Computed values

| formula | symmetry | method | remark | magnetic moment [μB/atom] |
|---|---|---|---|---|
| willemite-II Si3N4 | - | r2SCAN | - | 0.0 |
| Ca4Ni3C5 (calcium nickel carbide) | C2/m, monoclinic | r2SCAN+rVV10 | - | 0.0 |
| Mg2AuZn3 intermetallic | P6_3/mmc, hexagonal | r2SCAN | - | 0.0 |
| RbAg3Te2 (rubidium silver telluride) | C2/m, monoclinic | r2SCAN+rVV10 | - | 0.0 |
| RaHgTeS | Cmc2_1, orthorhombic | r2SCAN | - | 0.0 |
| Li2In3 intermetallic | R-3m, rhombohedral | r2SCAN | - | 0.0 |
| KTl4S2I | I4/mcm, tetragonal | r2SCAN+rVV10 | - | 0.0 |
| Mg2Ir5CuB2 (magnesium iridium copper boride) | P4/mbm, tetragonal | r2SCAN | - | 0.0 |
| CdI2-type PtSe2 | - | HSE06+D3 | - | 0.0 |
| Li3InP2 | I-42d | r2SCAN | - | 0.0 |
| Rh4ZnB3 (rhodium zinc boride) | Pmmm, orthorhombic | r2SCAN | - | 0.0 |
| Nb2Sn intermetallic | I4/mmm, tetragonal | r2SCAN | - | 0.0 |
| K2UGeO6 | P42/m | r2SCAN+rVV10 | - | 0.0 |
| Mg11Hg4In3 intermetallic | Fm-3m, cubic | r2SCAN | - | 0.0 |
| Ga5As2PS3 | Pmm2, orthorhombic | r2SCAN | - | 0.0 |
| NaMnFeAs2 | I-4m2 | r2SCAN | - | 0.0 |
| CdGeN2 | Pna2_1, orthorhombic | r2SCAN | - | 0.0 |
| Mg3Ga2O6 (magnesium gallium oxide) | C2/m, monoclinic | HSE06 | - | 0.0 |
| BaIn4 | I4/mmm | r2SCAN | - | 0.0 |
| KHTeO3 | P2_1, monoclinic | r2SCAN | - | 0.0 |
| Ca4Al4Si4H3 | P3m1 | r2SCAN | - | 0.1 |
| Ca6Tl5F2 (calcium thallium fluoride) | I4/mmm, tetragonal | PBE | - | 0.0 |
| SrBi intermetallic | Fm-3m, cubic | r2SCAN | the magnetic order is undecided | 0.2 |
| CsCl-type ThBi | - | r2SCAN | - | 0.4 |